rev-vdW-DF2 predicts that the reaction Ni(dmap)* → Ni(CH3N(CH3)CH2C(CH3)O)* + H* on Ni-terminated δ-Ni2Si(100) (axes b < a < c) (dmap: 1-dimethylamino-2-propoxide) (remark: this method puts whole depositions too far uphill) has a reaction energy relative to isolated adsorbed species, without coadsorbate interactions of 0.35 eV.
dielectric-dependent range-separated hybrid r2SCAN predicts that Te_Ga in free-standing monolayer GaTe (remark: such values missed their lab check) has a (−/2−) CTL above the VBM of 2.85 eV, a (−/2−) CTL below the CBM of -0.01 eV and a vacuum-aligned ε(-1/-2) of -3.24 eV.
HSE06+rVV10 on r2SCAN+rVV10 geometries gives one V atom on free-standing monolayer InSe with one Se vacancy in the upper face (remark: not checked against measurements; leaving the opening costs more) a through-plane migration barrier across the sheet from the deepest site of 1.63 eV.
r²SCAN predicts that an O atom (neighbours Ga at 1.86 Å (which has 5 O), In at 2.14 Å (5 O), In at 2.17 Å (4 O); 3.58 Å from the defect) at an O vacancy holding one H (charge 0; as H on metal; the missing O was bonded to 1 In, 1 Ga and 1 Zn; nearest metals Ga at 1.8 Å, In at 2.0 Å, Zn at 2.5 Å, Zn at 2.8 Å and Ga at 3.6 Å) in amorphous InGaZnO4 (remark: a learned potential made the glass; it may ionize in a larger cell; this form is never the stable one in HSE06) has a s contribution to the local spin moment in the PAW sphere of 0.008 electrons and a n$_{p}$↑ − n$_{p}$↓ within the atomic PAW sphere of 0.056 electrons.
r2SCAN ΔSCF on r2SCAN+rVV10 geometries predicts that a surface Ru atom (bonded to 3 H and 9 Ru, and to Si of the adsorbate; 0.3 Å above the adsorbate-free surface's top heavy atom) beside reacted SiI4 (split into I3Si (on Ru) and I (on Ru)) on Ru(0001), with a full layer of H in fcc hollows (coverage 0.99 per nm²) (remark: its lab check passed, but had no case like this; other products may be lower) has a Ru 3d5/2 binding energy (referenced to the Fermi level, calibrated to one measured line) of 279.90 eV, a ΔBE(Ru 3d5/2) vs. the substrate peak of -0.10 eV, a Ru 3d5/2 initial-state shift vs. the substrate line of -0.21 eV and a final-state contribution to the Ru 3d5/2 core-level shift relative to the substrate peak of 0.11 eV.
HISS predicts that titanium in an interstitial position in monoclinic HfO$_{2}$ (total magnetic moment 0 μB for q = +4 and 1 μB for q = +3) (remark: such values missed their lab check) has a Franck–Condon shift d$_{FC}$ in charge state +4, from the geometry of charge state +3 of 1.54 eV, a Huang–Rhys factor S for relaxation in charge state +4 from the geometry of charge state +3 of 42, an effective harmonic phonon energy of the q = +4 potential energy curve in the +4/+3 configuration coordinate diagram of 32 meV, a Franck–Condon shift d$_{FC}$ in charge state +3, from the geometry of charge state +4 of 1.45 eV, a Huang–Rhys factor S for relaxation in charge state +3 from the geometry of charge state +4 of 54 and an effective harmonic phonon energy of the q = +3 potential energy curve in the +4/+3 configuration coordinate diagram of 23 meV.
HSE gives an O atom (bonded to 2 Al at 1.81 to 1.88 Å and 1 Zr at 2.22 Å; 4.4 Å from the defect's centre; 1.5 Å into the amorphous Al2O3 from the interface) at an O vacancy (charge +2; 0.6 Å into the amorphous ZrO2 from the interface) in a stack of all-amorphous ZrO$_{2}$-on-Al$_{2}$O$_{3}$ stack (remark: one small model of the interface; includes a wider rearrangement of the stack) an IAO atomic charge of oxygen in the electronic ground state of -0.86 e.
ωB97M-V/C-PCM//B3LYP-D4 predicts that the aqueous-phase reaction of HF$_{2}$⁻ with SiH$_{2}$(SiH$_{3}$)-SiH$_{3}$ (Si cluster model) that breaks the Si-Si bond (3 additional explicit H₂O, etchant at 1 mol L⁻¹, associative reaction path) (remark: this method missed its lab check; the change with temperature is unreliable; rough, as its top isn't a saddle) has a log10 of the reaction rate per bond in 1/s from the Eyring equation at 80 °C with 1 M etchant of -4.1.